First-principles data

interfacial Ge occupying the Ga site at the Pt(001)/GaN(0001) contact (2D concentration of 1.42×10¹⁴ atoms per cm²) was studied in r2SCAN meta-GGA (remark: a lone dopant may differ; an idealized interface; this method failed its lab check on Si and Ge), where its change in electron barrier height upon doping equals -0.18 eV.
rhombohedral CuAlO2(01-12) covered by orthorhombic Sr2Ta2O7(010) was studied in r²SCAN+rVV10, where its ideal work of separation equals 0.76 J m⁻², its shortest interfacial contact distance equals 2.04 Å and its interface dipole equals -1.55 eV.